At the r2SCAN+rVV10 with independent particles and HSE06's gap, where absorption reaches 1 per μm level, MgP4Te [Pmn2_1] (remark: by direct transitions alone, 0.09 eV above the indirect gap) shows an optical absorption edge taken at α = 1 μm⁻¹ of 0.46 eV. According to r2SCAN with independent particles and HSE06's gap, where absorption reaches 1 per μm, La3InSiTe7 [P6_3] (remark: by direct transitions alone, 0.25 eV above the indirect gap) has an optical absorption edge taken at α = 1 μm⁻¹ of 0.93 eV. At the r2SCAN with independent particles and HSE06's gap, where absorption reaches 1 per μm level, LiBO2 [R-3m] (gap: HSE06, wavelength: 589, thickness: 500) (remark: by direct transitions alone, 1.04 eV above the indirect gap) shows an optical absorption edge taken at α = 1 μm⁻¹ of 7.16 eV. At the r2SCAN with independent particles and HSE06's gap, where absorption reaches 1 per μm level, Mg3As2I12 [P-3] (remark: by direct transitions alone, 0.09 eV above the indirect gap) shows an optical absorption edge taken at α = 1 μm⁻¹ of 3.32 eV. At the r2SCAN with independent particles and HSE06's gap, where absorption reaches 1 per μm level, ZnBe4(CN2)5 [I-4] (gap: HSE06, wavelength: 355, thickness: 500) (remark: by direct transitions alone, 0.47 eV above the indirect gap) shows an optical absorption edge taken at α = 1 μm⁻¹ of 5.53 eV. At the r2SCAN+rVV10 with independent particles and HSE06's gap, where absorption reaches 1 per μm level, Ga5As5H5IBr4 [Cm] shows an optical absorption edge taken at α = 1 μm⁻¹ of 1.87 eV. According to r2SCAN+rVV10 with independent particles and HSE06's gap, where absorption reaches 1 per μm, Al5Nb3O12 [P63/mmc] (remark: by direct transitions alone, 0.56 eV above the indirect gap) has an optical absorption edge taken at α = 1 μm⁻¹ of 2.52 eV. At the r2SCAN+rVV10 with independent particles and HSE06's gap, where absorption reaches 1 per μm level, BaPrAuS3 [Cmcm] (remark: by direct transitions alone, 0.34 eV above the indirect gap) shows an optical absorption edge taken at α = 1 μm⁻¹ of 2.64 eV. According to r2SCAN with independent particles and HSE06's gap, where absorption reaches 1 per μm, CuSbTeSe [Pnma] (remark: by direct transitions alone, 0.17 eV above the indirect gap) has an optical absorption edge taken at α = 1 μm⁻¹ of 1.31 eV. At the r2SCAN with independent particles and G0W0's gap, where absorption reaches 1 per μm level, Hf3O3N2 [R-3m] (remark: by direct transitions alone, 0.31 eV above the indirect gap) shows an optical absorption edge taken at α = 1 μm⁻¹ of 4.36 eV. At the r2SCAN with independent particles and G0W0's gap, where absorption reaches 1 per μm level, Ta2O3Cl3 [Amm2] (gap: G0W0, wavelength: 419, thickness: 500) (remark: by direct transitions alone, 0.69 eV above the indirect gap) shows an optical absorption edge taken at α = 1 μm⁻¹ of 2.94 eV. At the r2SCAN with independent particles and HSE06's gap, where absorption reaches 1 per μm level, Fe2CoAs2P4 [P21/c] (gap: HSE06, wavelength: 248, thickness: 500) (remark: by direct transitions alone, 0.43 eV above the indirect gap) shows an optical absorption edge taken at α = 1 μm⁻¹ of 1.45 eV.